Simulation summary

hexagonal SrMg5 (P6/mmm, hexagonal), lead incorporated on the magnesium sublattice (6-fold site), dopant: Pb, 6.67% by r²SCAN (remark: doubtful: differences from other cells or methods may come from unequal k-meshes, smearings or other settings) -> a-axis length 6.237 Å, lattice parameter c 4.973 Å, average distance from the dopant site to its 6 nearest neighbors 3.083 Å
tetragonal MnFe7Pt3Ni3 (P4mm, tetragonal), zinc incorporated on the iron sublattice (site 6 of 7), dopant: Zn, 7.14% by PBEsol -> a-axis length 2.635 Å, lattice parameter c 24.68 Å, average distance from the dopant site to its 12 nearest neighbors 2.662 Å, relative change in mean atomic volume 0.649 %
cubic ZnO2 (Fm-3m, cubic) by r²SCAN -> a-axis length 4.890 Å, ρ_calc 5.531 g/cm3, average nearest-neighbour interatomic distance 2.117 Å, mean interatomic distance between oxygen and its 4 nearest neighbouring atoms 2.117 Å [measured: ZnO2 (Pa-3): density 5.5 g/cm³]
tetragonal Zr2AgAl (I4/mmm, tetragonal) by r²SCAN -> a-axis length 4.379 Å, lattice parameter c 8.161 Å, ρ_calc 6.732 g/cm3, average nearest-neighbour interatomic distance 2.993 Å, shortest nearest-neighbor distance 2.993 Å
tetragonal TaMnPt2 (P4/mmm, tetragonal), hafnium incorporated on the tantalum sublattice, sublattice concentration 1/8 by r²SCAN -> a-axis length 3.908 Å, lattice parameter c 3.967 Å, average distance from the dopant site to its 12 nearest neighbors 2.806 Å, relative change in mean atomic volume 0.634 %
monoclinic CaZr5N6 (C2/m, monoclinic) by r²SCAN -> a-axis length 5.657 Å, unit cell dimension b 9.788 Å, lattice parameter c 5.661 Å, ρ_calc 6.522 g/cm3, average nearest-neighbour interatomic distance 2.273 Å, lattice parameter β (conventional cell) 109.5 deg
tetragonal Ta5W3 (P4/mmm, tetragonal), zirconium incorporated on the tantalum sublattice (site 3 of 3), sublattice concentration 1/20 by r²SCAN -> a-axis length 3.249 Å, lattice parameter c 13.05 Å, average distance from the dopant site to its 14 nearest neighbors 3.036 Å, relative change in mean atomic volume 0.672 %
In3Ga5P7As (Pmm2), Al substituting for Ga (site 4 of 5), 1 in 10 by r²SCAN -> a-axis length 3.981 Å, unit cell dimension b 3.988 Å, lattice parameter c 22.71 Å, average distance from the dopant site to its 4 nearest neighbors 2.415 Å, relative change in mean atomic volume 0.050 %
D03 Cu3Al, zirconium incorporated on the aluminum sublattice, sublattice concentration 1/8 by r²SCAN -> a-axis length 5.830 Å, average distance from the dopant site to its 8 nearest neighbors 2.644 Å, relative change in mean atomic volume 2.443 %
tetragonal ScZr5Zn4 (P4/mmm, tetragonal) by r²SCAN -> a-axis length 3.301 Å, lattice parameter c 17.89 Å
orthorhombic Fe4Co3NiB4 (Amm2, orthorhombic), molybdenum incorporated on the iron sublattice (site 2 of 3), sublattice concentration 1/12 by PBEsol -> a-axis length 7.040 Å, unit cell dimension b 4.188 Å, lattice parameter c 7.022 Å, average distance from the dopant site to its 15 nearest neighbors 2.498 Å, relative change in mean atomic volume 1.546 %
Mg2Zn6S5Se3 (P3m1), Ga substituting for Zn (site 3 of 6), 1 in 18 by r²SCAN -> a-axis length 3.946 Å, lattice parameter c 25.76 Å, average distance from the dopant site to its 4 nearest neighbors 2.527 Å, relative change in mean atomic volume 0.924 %
Ta3Ge2 (P4/mbm) by r²SCAN -> a-axis length 6.821 Å, lattice parameter c 3.540 Å, ρ_calc 13.87 g/cm3, average nearest-neighbour interatomic distance 2.615 Å, shortest nearest-neighbor distance 2.593 Å
tetragonal HfTa4Ir5 (P4/mmm, tetragonal) by r²SCAN -> a-axis length 2.900 Å, lattice parameter c 19.11 Å, ρ_calc 19.25 g/cm3, average nearest-neighbour interatomic distance 2.794 Å, shortest nearest-neighbor distance 2.777 Å
Cr2GaC MAX phase, mercury incorporated on the gallium sublattice, sublattice concentration 1/8 by r²SCAN -> a-axis length 2.930 Å, lattice parameter c 12.56 Å, average distance from the dopant site to its 12 nearest neighbors 2.849 Å, relative change in mean atomic volume 7.238 %
IrAs3 (Im-3), Ni substituting for Ir, 1 in 8 by r²SCAN -> a-axis length 8.501 Å, average distance from the dopant site to its 6 nearest neighbors 2.409 Å, relative change in mean atomic volume -0.445 %